Calculated properties

When the Ga<sub>Hg</sub> defect (site 2 of 2) in Cd<sub>4</sub>Hg<sub>2</sub>Se<sub>5</sub>Te (space group P3m1) (1/6 substitution) is calculated with DFT (r2SCAN), the lattice constant a is 4.407 Å, the lattice constant c is 21.41 Å, the mean distance from the doped site to its 4 nearest neighbours is 2.462 Å and the change in volume per atom is -0.431 %.

When KH<sub>8</sub>N<sub>3</sub> (space group C222<sub>1</sub>) is calculated with DFT-PBEsol, the calculated widest gap near the Fermi level is 2.558 eV and the calculated gap between filled and empty levels is 2.558 eV.